CH₂CCH* → CH₂C* + CH* on Co(0001) / r²SCAN+rVV10//rev-vdW-DF2 (remark: the same calculation in rev-vdW-DF2 missed its lab check) / activation barrier relative to the adsorbed reactant 1.34 eV
the reaction CH2C(O)CHNCH* → CH2C(O)CHNC* + H* on Cu(111) / rev-vdW-DF2 (remark: this method missed its lab check) / activation barrier relative to the adsorbed reactant 0.95 eV
reaction RuCp2* → Ru(cyclo[CCHCHCHCH])(Cp)* + H* on Al-terminated RuAl(100) / r²SCAN+rVV10//rev-vdW-DF2 (remark: the same calculation in rev-vdW-DF2 missed its lab check; the barrier may be too low, as DFT didn't follow the whole path) / activation barrier relative to the adsorbed reactant 1.03 eV / transition-state energy referenced to the vapor-phase reactant 0.41 eV
surface reaction HCOOH(ad) → COOH(ad) + H(ad) on ethylbenzene-modified Mo(110) (1.7 molecules nm⁻²), 1.75 nm² cell, PhEt: ethylbenzene / rev-vdW-DF2 (remark: this method missed its lab check on clean surfaces' barriers; the barrier may be too high, as the path starts above the reactants' lowest state; the search may have missed a lower arrangement of the layer) / activation barrier relative to the adsorbed reactant 0.44 eV / reverse barrier height, Eb,rev, from products at infinite separation on the surface 0.98 eV
loss of one Br atom from adsorbed SiH₂Br to the surface, forming SiH₂* and Br*, on Si-terminated MoSi₂(112) in the tetragonal phase / RPBE//rev-vdW-DF2 / activation barrier relative to the adsorbed reactant 0.53 eV
CH₃CH₂C(ads) → CH₃CHC(ads) + H(ads) on Al-terminated γ-TiAl(110) / rev-vdW-DF2 (remark: this method missed its lab check) / activation barrier relative to the adsorbed reactant 0.91 eV
N(CH₃)₃_ad → CH₃N(CH₂)CH₃_ad + H_ad on δ-Ni₂Si (100) (Ni-terminated, axes b < a < c) / optB88-vdW//rev-vdW-DF2 (remark: the same calculation in rev-vdW-DF2 missed its lab check) / activation barrier relative to the adsorbed reactant 1.18 eV / transition-state energy referenced to the vapor-phase reactant -0.39 eV
the reaction Ta(NH)I4* → Ta(NH)I3* + I* on N-terminated ε-TaN(10-11) / rev-vdW-DF2 (remark: this method missed its lab check; a reactant or product has no intact minimum) / activation barrier relative to the adsorbed reactant 0.04 eV
the reaction MoO2(NH)* → MoO2* + NH* on Mo/N-terminated β-Mo2N(001) / r²SCAN+rVV10//rev-vdW-DF2 (remark: the same calculation in rev-vdW-DF2 missed its lab check) / activation barrier relative to the adsorbed reactant 1.02 eV
reaction Ti(CH3NCH2)(N(CH3)2)Cl2* → Ti(N(CH3)2)Cl2* + CH3NCH2* on Si/Ti-terminated C54-TiSi2(131) (axes a < b < c) / rev-vdW-DF2 (remark: this method missed its lab check) / activation barrier relative to the adsorbed reactant 0.28 eV
elementary step CH₂NH* + * → CH₂* + NH* on Si-terminated NiSi₂(111) / RPBE//rev-vdW-DF2 / activation barrier relative to the adsorbed reactant 1.61 eV / transition-state energy referenced to the vapor-phase reactant 0.82 eV
COOH* → CO* + OH* on Si-terminated RhSi(011) (MnP type, lattice parameters b < a < c) / optB88-vdW//rev-vdW-DF2 (remark: the same calculation in rev-vdW-DF2 missed its lab check; the saddle is mainly another motion than the bond's breaking) / activation barrier relative to the adsorbed reactant 0.83 eV
the reaction CNH* → CN* + H* on Si-terminated CoSi2(111) / optB88-vdW//rev-vdW-DF2 (remark: the same calculation in rev-vdW-DF2 missed its lab check) / activation barrier relative to the adsorbed reactant 1.28 eV
NbF₅* → NbF₄* + F* on the Si-terminated NbSi₂(10-12) surface / RPBE//rev-vdW-DF2 (remark: the reactant is unbound in this method, so this means little; the top lies below the separated reactants or products) / activation barrier relative to the adsorbed reactant -0.03 eV
the reaction Ru(dmbd)(CO)3* → Ru(dmbd)(CO)2* + CO* on Ru(0001) precovered with 5.0 O per nm², 1.59 nm² cell, dmbd: 2,3-dimethylbutadiene / optB88-vdW//rev-vdW-DF2 (remark: the same calculation in rev-vdW-DF2 missed its lab check on clean surfaces' barriers) / activation barrier relative to the adsorbed reactant 0.05 eV / transition-state energy referenced to the vapor-phase reactant -2.71 eV / transition-state energy relative to that on the clean surface, both referenced to the gas phase 0.65 eV
loss of one F atom from adsorbed SiF₃ to the surface, forming SiF₂* and F*, on Si-terminated WSi₂(112) in the tetragonal phase / rev-vdW-DF2 (remark: this method missed its lab check; the saddle has no imaginary mode on a rigid slab) / activation barrier relative to the adsorbed reactant 0.39 eV